Computed values

At the r²SCAN level, CuAl in C2/m shows a reflectivity for light of wavelength 450 nm of 71 %, a reflectivity for light of wavelength 550 nm of 70 %, a reflectivity for light of wavelength 633 nm of 67 % and a reflectivity for light of wavelength 650 nm of 67 %.
According to r²SCAN, Zr5ZnSn3 in P63/mcm has a reflectivity for light of wavelength 450 nm of 45 %, a reflectivity for light of wavelength 550 nm of 49 %, a reflectivity for light of wavelength 633 nm of 48 % and a reflectivity for light of wavelength 650 nm of 48 %.
According to r²SCAN, CaPd4Ga2Al in R-3m has a reflectivity for light of wavelength 450 nm of 45 %, a reflectivity for light of wavelength 550 nm of 64 %, a reflectivity for light of wavelength 633 nm of 70 % and a reflectivity for light of wavelength 650 nm of 71 %.
According to r²SCAN, BaPd2GeAs in I4/mmm has a reflectivity for light of wavelength 450 nm of 40 %, a reflectivity for light of wavelength 550 nm of 44 %, a reflectivity for light of wavelength 633 nm of 48 % and a reflectivity for light of wavelength 650 nm of 49 %.
At the r²SCAN level, La4CoIn in C2/m shows a reflectivity for light of wavelength 450 nm of 56 %, a reflectivity for light of wavelength 550 nm of 58 %, a reflectivity for light of wavelength 633 nm of 59 % and a reflectivity for light of wavelength 650 nm of 59 %.
At the r²SCAN level, NiAu3 in I4/mmm shows a reflectivity for light of wavelength 450 nm of 59 %, a reflectivity for light of wavelength 550 nm of 61 %, a reflectivity for light of wavelength 633 nm of 62 % and a reflectivity for light of wavelength 650 nm of 63 %.
At the r²SCAN level, WCoB in Pnma shows a reflectivity for light of wavelength 450 nm of 52 %, a reflectivity for light of wavelength 550 nm of 58 %, a reflectivity for light of wavelength 633 nm of 59 % and a reflectivity for light of wavelength 650 nm of 60 %.
According to r²SCAN, BaMgRhSi in P4/nmm has a reflectivity for light of wavelength 450 nm of 38 %, a reflectivity for light of wavelength 550 nm of 42 %, a reflectivity for light of wavelength 633 nm of 49 % and a reflectivity for light of wavelength 650 nm of 51 %.
At the r²SCAN level, La3CuO in Pnma shows a reflectivity for light of wavelength 450 nm of 51 %, a reflectivity for light of wavelength 550 nm of 64 %, a reflectivity for light of wavelength 633 nm of 66 % and a reflectivity for light of wavelength 650 nm of 66 %.
According to r²SCAN, Sr2CuAuP2 in P-6m2 has a reflectivity for light of wavelength 450 nm of 45 %, a reflectivity for light of wavelength 550 nm of 45 %, a reflectivity for light of wavelength 633 nm of 42 % and a reflectivity for light of wavelength 650 nm of 40 %.
According to r²SCAN, CeOs2Si2 in I4/mmm has a reflectivity for light of wavelength 450 nm of 43 %, a reflectivity for light of wavelength 550 nm of 43 %, a reflectivity for light of wavelength 633 nm of 47 % and a reflectivity for light of wavelength 650 nm of 48 %.
According to r²SCAN, ThPuP2 in R-3m has a reflectivity for light of wavelength 450 nm of 33 %, a reflectivity for light of wavelength 550 nm of 33 %, a reflectivity for light of wavelength 633 nm of 29 % and a reflectivity for light of wavelength 650 nm of 30 %.
According to r²SCAN+rVV10, La3PTe2 in Immm has a reflectivity for light of wavelength 450 nm of 26 %, a reflectivity for light of wavelength 550 nm of 21 %, a reflectivity for light of wavelength 633 nm of 15 % and a reflectivity for light of wavelength 650 nm of 14 %.
According to r²SCAN, ScRuRhSi in F-43m has a reflectivity for light of wavelength 450 nm of 40 %, a reflectivity for light of wavelength 550 nm of 51 %, a reflectivity for light of wavelength 633 nm of 51 % and a reflectivity for light of wavelength 650 nm of 51 %.
According to r²SCAN, TiZnAl in P-6m2 has a reflectivity for light of wavelength 450 nm of 41 %, a reflectivity for light of wavelength 550 nm of 42 %, a reflectivity for light of wavelength 633 nm of 47 % and a reflectivity for light of wavelength 650 nm of 48 %.
At the r²SCAN level, La2AuGa in P21/m shows a reflectivity for light of wavelength 450 nm of 50 %, a reflectivity for light of wavelength 550 nm of 59 %, a reflectivity for light of wavelength 633 nm of 56 % and a reflectivity for light of wavelength 650 nm of 55 %.
At the r²SCAN level, LaCoGeSi2 in I4mm shows a reflectivity for light of wavelength 450 nm of 52 %, a reflectivity for light of wavelength 550 nm of 55 %, a reflectivity for light of wavelength 633 nm of 55 % and a reflectivity for light of wavelength 650 nm of 55 %.
According to r²SCAN, ScRhAuZn in I-4m2 has a reflectivity for light of wavelength 450 nm of 49 %, a reflectivity for light of wavelength 550 nm of 51 %, a reflectivity for light of wavelength 633 nm of 50 % and a reflectivity for light of wavelength 650 nm of 51 %.
According to r²SCAN, Rh2NbSi in P4/mmm has a reflectivity for light of wavelength 450 nm of 49 %, a reflectivity for light of wavelength 550 nm of 50 %, a reflectivity for light of wavelength 633 nm of 55 % and a reflectivity for light of wavelength 650 nm of 56 %.
At the r²SCAN level, Sr2PdAuAs2 in P-6m2 shows a reflectivity for light of wavelength 450 nm of 41 %, a reflectivity for light of wavelength 550 nm of 40 %, a reflectivity for light of wavelength 633 nm of 30 % and a reflectivity for light of wavelength 650 nm of 28 %.
At the r²SCAN level, full-Heusler Co2CrSi shows a reflectivity for light of wavelength 450 nm of 54 %, a reflectivity for light of wavelength 550 nm of 46 %, a reflectivity for light of wavelength 633 nm of 44 % and a reflectivity for light of wavelength 650 nm of 44 %.
At the r²SCAN level, Ca2Cu7Ga in P-4m2 shows a reflectivity for light of wavelength 450 nm of 61 %, a reflectivity for light of wavelength 550 nm of 70 %, a reflectivity for light of wavelength 633 nm of 78 % and a reflectivity for light of wavelength 650 nm of 79 %.
According to r²SCAN+rVV10, BiInSe2 in R-3m has a reflectivity for light of wavelength 450 nm of 51 %, a reflectivity for light of wavelength 550 nm of 69 %, a reflectivity for light of wavelength 633 nm of 67 % and a reflectivity for light of wavelength 650 nm of 66 %.
At the r²SCAN level, CaRhAs2 in I4/mmm shows a reflectivity for light of wavelength 450 nm of 51 %, a reflectivity for light of wavelength 550 nm of 49 %, a reflectivity for light of wavelength 633 nm of 53 % and a reflectivity for light of wavelength 650 nm of 56 %.